Calculated properties

| formula | symmetry | case | method | remark | result |
|---|---|---|---|---|---|
| Cu3SiO4 | I-42m, tetragonal | - | r²SCAN+U+rVV10 | - | volume 10.9 Å3/atom |
| Ca2YBiO6 | R3, rhombohedral | - | HSE06 | - | theoretical band-gap energy 3.79 eV |
| NaBi3O4Br2 | Cmcm, orthorhombic | - | HSE06 | - | theoretical band-gap energy 3.34 eV |
| Ba8ZrNb19O36 | P4/mmm | - | r²SCAN | - | formation energy per atom -2.85 eV atom⁻¹ |
| BaNd2ZnO5 | I4/mcm, tetragonal | face: (1 1 2), atoms: as cut | a search for surface states (r²SCAN) | 4f levels left out | theoretical total in-gap energy width of surface states 1.96 eV; theoretical intrusion of filled surface bands into the bulk gap 1.26 eV; theoretical extension of empty surface states into the gap from the conduction band edge 0.70 eV |
| CdInPS | R3m, rhombohedral | sodium atom occupying a cadmium lattice site | r²SCAN+rVV10, against HSE06's band edges | - | trap depth of the deepest defect level, relative to the nearest band edge 0.36 eV; acceptor CTL w.r.t. VBM 0.36 eV; classical energy barrier to non-radiative capture at the defect 0.28 eV; acceptor-related emission peak energy 0.74 eV |
| Cu17Sn2(10-10) | R-3m, rhombohedral | - | r²SCAN | perhaps lowered by a distortion | surface energy γ 1.27 J/m^2 |
| Nd3GdAl4O12 | Pm | neutral O vacancy | r²SCAN | 4f moments left out | vacancy-induced change in total magnetic moment 0.00 Bohr magnetons |
| Na2U2O7(100) | C2/m, monoclinic | - | r²SCAN | may be polar | surface energy γ 1.38 J/m^2 |
| chalcopyrite AgAlTe2(110) | - | - | band alignment in G0W0 (on r²SCAN's bands) | - | ionization energy (G0W0) 6.16 eV; G0W0 electron affinity 3.84 eV |
| CdZn4Te5 | I-4, tetragonal | - | r²SCANh | - | net magnetic moment μ 0.00 μB per atom |
| Na2TeO3 | P21/c, monoclinic | - | the study of doping limits (r²SCAN, against HSE06's band edges) | - | n-type doping limit below the conduction band minimum 0.97 eV; p-type doping limit above the VBM 0.44 eV |
| La3PBr3 | I4132 | (100) surface | r²SCAN | on (100), next to La | r2SCAN final-state (FS) energy of H2 split into neighbouring adsorbates -0.61 eV |
| Ca4MgAu | F-43m, cubic | - | r²SCAN | - | net magnetic moment μ 0.00 μB per atom |
| SrAg5 | P6/mmm, hexagonal | - | r²SCAN+rVV10 | - | B0 76 GPa |
| Si3C | P-4m2, tetragonal | - | r²SCAN | - | elongation of the Wulff shape 1.03; ECS flatness 1; area fraction of the dominant facet family in the Wulff shape 95 %; Wulff-shape surface energy Σγ_hkl A_hkl/ΣA_hkl 0.78 J/m^2; energy of formation of a 5 nm nanocrystal 0.361 eV atom⁻¹; Wulff shape sphericity Ψ 0.87 |